Calculations on AgIn2AsTe2 (space group I-4m2) with DFT (PBEsol) yield an enthalpy of formation of -0.20 eV per atom.

With PET-OMat-S (machine-learned potential), we obtain for Hf3ScPd2Au6 (space group I4mm) an enthalpy of formation of -0.74 eV per atom.

With DFT-LDA, we obtain for V2PdC (space group R3m) (remark: doubtful: it includes the strain energy of another functional's geometry) an enthalpy of formation of -0.45 eV per atom.

Calculations on ScCd3AlO6 (space group R3m) with r2SCAN meta-GGA yield an enthalpy of formation of -2.19 eV per atom.

Calculations on RbInSnBr6 (space group P312) with MACE-MPA-0 (machine-learned potential) yield an enthalpy of formation of -1.21 eV per atom.

With r²SCAN-L, we obtain for SnAu2InSb2 (space group P-4m2) an enthalpy of formation of 0.01 eV per atom.

Calculations on BaSrLi (space group I4mm) with HSE06 hybrid DFT yield an enthalpy of formation of 0.02 eV per atom.

Calculations on LaNi3ZnAl (space group P2/m) with OFR2 yield an enthalpy of formation of -0.44 eV per atom.